{"formula": "tetragonal Y4P3Se", "sg": "#139", "xc": "vdW-DF", "mean density of states in a window of roughly ±0.2 eV centred on EF [states/eV per atom]": 0.218}
{"formula": "SnPb3F4Br4", "sg": "Cm", "case": "+0.8% uniaxial strain along [010]", "xc": "HSE06", "theoretical smallest valence-to-conduction band gap at the same k-point [eV]": 3.325}
{"formula": "tetragonal ZrCu3S4", "sg": "#121", "xc": "vdW-DF3-opt2", "mean density of states in a window of roughly ±0.2 eV centred on EF [states/eV per atom]": 1.084}
{"formula": "tetragonal LaNi2Ge2", "sg": "#139", "xc": "r2SCAN", "mean density of states in a window of roughly ±0.2 eV centred on EF [states/eV per atom]": 0.786}